First-principles data

| Crystal | Space group | Functional | Free-carrier plasma frequency [eV] | Fermi-surface rms average of vF [×10⁵ m/s] | Product of resistivity and mean free path [×10⁻¹⁶ Ω m²] | Minimum plasma energy ħω_p [eV] | Highest plasma frequency ωp in any direction [eV] | ρλ product along the best axis [×10⁻¹⁶ Ω m²] |
|---|---|---|---|---|---|---|---|---|
| Hf2RuB2 | P4/mbm | r2SCAN meta-GGA | 3.01 | 4.00 | 24.8 | 2.19 | 4.19 | 14.7 |